Within r2SCAN ΔSCF on r2SCAN+rVV10 geometries, a Cl atom (bonded to Al, and to W of the surface; one of 2 alike) of intact adsorbed AlCl3 on pristine W(110) (coverage 0.88 per nm²) (remark: its lab check passed, but had no case like this; at best metastable, as a reacted form is lower) is found to have a Cl 2p3/2 BE (vs. E_F, one-point calibration to experiment) of 198.98 eV.
Within HSE06 ΔSCF on r2SCAN+rVV10 geometries, a Cl atom (in Cl4Ta; bonded to Ta; one of 4 alike) of the adsorbed product of the step N-H* + TaCl5 → N-TaCl4* + HCl on β-Si3N4(0001) with 6.0 NH2 and 6.0 NH per nm² (coverage 0.67 per nm²) (remark: its lab check passed, but had no case like this; the product may have lower forms) is found to have a BE(Cl 2p3/2) relative to E_vac of the surface prior to adsorption (single-line experimental calibration) of 202.40 eV.
A Cl atom (bonded to Si; one of 2 alike) of intact adsorbed SiCl2 on OH/H-terminated Si(100)-(2×1) (one of each per dimer, all OH on the same side of the dimer row) (coverage 0.85 per nm²) was studied in PBEsol ΔSCF on r2SCAN+rVV10 geometries (remark: its lab check passed, but had no case like this; the surface is metastable, as it has a lower form; at best metastable, as a reacted form is lower), where its BE(Cl 2p3/2) relative to E_vac of the surface prior to adsorption (single-line experimental calibration) equals 203.26 eV.
Within r2SCAN ΔSCF on r2SCAN+rVV10 geometries, a Cl atom (in Cl3Si; bonded to Si; one of 3 alike) of reacted SiCl4 (split into Cl3Si (on O) and Cl (on Zn)) on fluorinated w-ZnO(10-10), 11.9 F nm⁻² (coverage 0.75 per nm²) (remark: its lab check passed, but had no case like this; the surface is metastable, as it has a lower form; other products may be lower) is found to have a BE(Cl 2p3/2) relative to E_vac of the surface prior to adsorption (single-line experimental calibration) of 206.76 eV.